Calculated properties

- single Cl atom adsorbed on clean GaN(10-10): transition-state theory on r²SCAN+rVV10 (remark: this method missed its lab check on barriers) rate per path of hopping in the second easiest direction (25 °C) 4.1e-15 s⁻¹, rate per path of hopping in the second easiest direction (100 °C) 1.2e-09 s⁻¹, rate per path of hopping in the second easiest direction (250 °C) 0.0019 s⁻¹, rate per path of hopping in the second easiest direction (400 °C) 5.2 s⁻¹
- a single O adatom on bare β-Mo2N(001): transition-state theory on r²SCAN+rVV10 with rev-vdW-DF2's prefactor (remark: this method missed its lab check on barriers; the slab's magnetism may be an artefact) rate per path of hopping in the second easiest direction (25 °C) 18000 s⁻¹, rate per path of hopping in the second easiest direction (100 °C) 1e+06 s⁻¹, rate per path of hopping in the second easiest direction (250 °C) 1e+08 s⁻¹, rate per path of hopping in the second easiest direction (400 °C) 1.3e+09 s⁻¹
- a single Ti adatom on bare InP(110): transition-state theory on r²SCAN+rVV10 (remark: this method missed its lab check on barriers; the adatom is metastable, as it's lower once it enters or rearranges the surface; it lies within the top layers, so is no ordinary adatom; assumes that the spin changes freely along the path) rate per path of hopping in the second easiest direction (25 °C) 2.1e-18 s⁻¹, rate per path of hopping in the second easiest direction (100 °C) 3.2e-12 s⁻¹, rate per path of hopping in the second easiest direction (250 °C) 3.7e-05 s⁻¹, rate per path of hopping in the second easiest direction (400 °C) 0.31 s⁻¹
- a single Co adatom on Ru(10-10): transition-state theory on RPBE with PBEsol's prefactor (remark: the same calculation in r2SCAN+rVV10 missed its lab check on barriers; the slab's magnetism may be an artefact) rate per path of hopping in the second easiest direction (25 °C) 0.0053 s⁻¹, rate per path of hopping in the second easiest direction (100 °C) 4.6 s⁻¹, rate per path of hopping in the second easiest direction (250 °C) 10000 s⁻¹, rate per path of hopping in the second easiest direction (400 °C) 760000 s⁻¹